Computed values

Formula & Space group & System & Method & Result \\
\hline
GaAlB3N5 & R3m & -0.75% biaxial strain in the (11-20) plane & DFT-PBEsol & directionally averaged hole effective mass (harmonic mean) 0.982 m₀; strain energy Es 1.896 meV/atom; average in-plane stress (tensile positive) -4.967 GPa \\
NbSe2F & P4/mmm & - & DFT-r2SCAN & density of states within about 0.2 eV of the Fermi energy 0.373 states/eV per atom; Fermi-surface average of vF 5.698 10⁵ m/s \\
SiO2 & C2/c & +1.6% uniaxial strain along [001] & DFT-PBEsol & longest Si bond length in the first coordination shell 1.622 angstrom \\
NaLaZr2O6 & P4/mmm & - & SevenNet-l3i5 (machine-learned potential) & Voigt–Reuss–Hill shear modulus 68.25 GPa; VRH Young's modulus 178.9 GPa; elastic tensor component C11 288.8 GPa; elastic tensor component C12 65.97 GPa; elastic tensor component C13 100.6 GPa; elastic tensor component C33 309.9 GPa \\